## Rb3AuO2 (R-3c)
HSE03 results
theoretical band gap Eg: 2.99 eV

## In2AlN2As (#156)
PW91 results
theoretical band gap Eg: 0.00 eV

## ordered AlAs0.5P0.5 (#160), biaxial ε∥ = +1.5%, (11-20) plane
AM05 results
theoretical band gap Eg: 1.15 eV

## Ge2As2Te5 (P-3m1)
HSE06@PBE results
theoretical band gap Eg: 0.53 eV